Task: estimate the optB88-vdW result for a neutral N interstitial in ThCr2Si2-type BaRh2As2 in I4/mmm (25-atom cell, from the pure elements) (remark: doubtful: it includes the strain energy of another functional's geometry).
Answer: formation energy E_f 1.83 eV

Q: What does r2SCAN give for a neutral Pt vacancy (VPt) (site 1 of 2) in monoclinic PtPd₂NiSi₄ in Pm (32-atom simulation cell, with respect to the elemental phases) (remark: doubtful: it includes the strain energy of another functional's geometry)?
A: The formation energy E_f is 2.43 eV.

Task: estimate the revTPSS result for a neutral Zn vacancy (VZn) (site 1 of 2) in rhombohedral ordered Mg₀.₄Cd₀.₂Zn₀.₄O in R3m (30-atom simulation cell, with respect to the elemental phases) (remark: doubtful: it includes the strain energy of another functional's geometry).
Answer: formation energy E_f 5.76 eV

Q: What does PBE give for a neutral In-on-Sb antisite (next to 3 Ga and 1 In) in In3Ga2As3Sb2 in Cm (30-atom cell, from the pure elements)?
A: The formation energy E_f is 1.45 eV.

Task: estimate the optB88-vdW result for a neutral W vacancy (VW) (next to 6 Se) in trigonal ordered WS₀.₅Se₁.₅ in P3m1 (24-atom simulation cell, with respect to the elemental phases) (remark: doubtful: it includes the strain energy of another functional's geometry).
Answer: formation energy E_f 4.40 eV

Q: What does r2SCAN give for a neutral W vacancy in WMoC in I-4m2 (30-atom cell, from the pure elements)?
A: The formation energy E_f is 3.17 eV.

Q: What does PBEsol+D3(BJ) give for a neutral Zn vacancy in CdZnTe2 in R3m (28-atom cell, from the pure elements) (remark: doubtful: it includes the strain energy of another functional's geometry)?
A: The formation energy E_f is 2.52 eV.

Q: What does PBEsol give for neutral interstitial S (Sᵢ) in tetragonal Co₃S₄ in I4₁/amd (Co-rich case, periodic cell with 28 atoms)?
A: The formation energy E_f is 3.41 eV.

Q: What does PET-OMat-S (machine-learned potential) give for a neutral C vacancy (VC) in Ti₃C₂Si MAX phase (48-atom simulation cell, with respect to the elemental phases)?
A: The formation energy E_f is 2.40 eV.

Task: estimate the PBE result for a neutral P vacancy in SrCuP in P63/mmc (24-atom cell, from the pure elements) (remark: doubtful: it includes the strain energy of another functional's geometry).
Answer: formation energy E_f 3.52 eV

Task: estimate the PBE result for a neutral N vacancy (VN) in rhombohedral TaNbCN in R3m (28-atom simulation cell, with respect to the elemental phases).
Answer: formation energy E_f 1.25 eV

Task: estimate the PBEsol result for a neutral Cd interstitial in MgCd3O4 in P-43m (32-atom cell, from the pure elements) (remark: doubtful).
Answer: formation energy E_f 1.82 eV